Simulation summary

monoclinic Zn₃Mo₂O₉(001) covered by SiO₂(100) (P4₁2₁2), fit 3 was studied in r²SCAN+rVV10 with HSE06 band edges, where its valence offset (film less substrate) equals -0.782 eV and its conduction offset (film less substrate) equals 2.37 eV.

Within r²SCAN+rVV10 with HSE06 band edges, orthorhombic Y₃TaO₇(110) covered by β-PbF₂(111) is found to have a valence offset (film less substrate) of -0.338 eV and a conduction offset (film less substrate) of 0.0249 eV.

Within r²SCAN+rVV10 with HSE06 band edges, P63mc CdBr2(0001) [4H polytype] on P4mm PbTiO3(100) is found to have a valence offset (film less substrate) of -1.82 eV and a conduction offset (film less substrate) of -0.791 eV.

Pnma Mg2SiO4(101) on Fd-3m Ge(100) was studied in r²SCAN+rVV10 with HSE06 band edges, where its valence offset (film less substrate) equals -3.38 eV and its conduction offset (film less substrate) equals 2.73 eV.

Within r²SCAN+rVV10 with HSE06 band edges, Cmce BaSiN2(010) on Pnma MoO3(100) is found to have a valence offset (film less substrate) of 2.40 eV and a conduction offset (film less substrate) of 3.34 eV.

P41212 SiO2(100) on I4/mcm RbN3(112) was studied in r²SCAN+rVV10 with HSE06 band edges, where its valence offset (film less substrate) equals -2.11 eV and its conduction offset (film less substrate) equals -0.111 eV.

Within r²SCAN+rVV10 with HSE06 band edges, cubic ErNiSb(110) covered by cubic LiBr(110) (remark: 4f levels left out) is found to have a valence offset (film less substrate) of -3.99 eV and a conduction offset (film less substrate) of 1.75 eV.

Fm-3m LiH(100) on P63/mmc CuAlO2(10-10) was studied in r²SCAN+rVV10 with HSE06 band edges, where its valence offset (film less substrate) equals 0.284 eV and its conduction offset (film less substrate) equals 0.744 eV.

monoclinic Te₂O₅(001) covered by rhombohedral KErS₂(10-14) was studied in r²SCAN+rVV10 with HSE06 band edges (remark: 4f levels left out), where its valence offset (film less substrate) equals 2.36 eV and its conduction offset (film less substrate) equals 2.23 eV.

X₁-La₂SiO₅(010) covered by fluorite CaF₂(111) was studied in r²SCAN+rVV10 with HSE06 band edges, where its valence offset (film less substrate) equals -2.98 eV and its conduction offset (film less substrate) equals 0.273 eV.

hexagonal GaN(11-20) covered by orthorhombic InVO₄(011) was studied in r²SCAN+rVV10 with HSE06 band edges, where its valence offset (film less substrate) equals -2.00 eV and its conduction offset (film less substrate) equals -0.551 eV.

Within r²SCAN+rVV10 with HSE06 band edges, fluorite ThO₂(111) covered by trigonal La₂O₃(01-11), fit 2 is found to have a valence offset (film less substrate) of 0.0324 eV and a conduction offset (film less substrate) of -0.725 eV.

Within r²SCAN+rVV10 with HSE06 band edges, rhombohedral SbI₃(0001) covered by cubic CdF₂(111) is found to have a valence offset (film less substrate) of -3.20 eV and a conduction offset (film less substrate) of -0.161 eV.

hexagonal BN(0001) covered by β-ThCl₄(100) was studied in r²SCAN+rVV10 with HSE06 band edges, where its valence offset (film less substrate) equals -2.39 eV and its conduction offset (film less substrate) equals -2.82 eV.

Within r²SCAN+rVV10 with HSE06 band edges, F-43m ZnS(110) on Cmce P(010) is found to have a valence offset (film less substrate) of -2.09 eV and a conduction offset (film less substrate) of 0.925 eV.

P63mc ZnO(10-10) on 6H SiC(0001)B was studied in r²SCAN+rVV10 with HSE06 band edges, where its valence offset (film less substrate) equals -2.17 eV and its conduction offset (film less substrate) equals -2.57 eV.